Computed values

Calculations on a-Y2O3/a-SiO2 interface with a nearby oxygen vacancy (interface 1, depth 5.3 Å into a-Y2O3, 3 yttrium neighbors) with TASK (remark: one site in one model; a lower structure may be missing; the same calculation in HSE06 missed its lab check) yield a trap energy ET − EV for the +2/+1 transition, with respect to the a-Y2O3 valence band of 3.22 eV.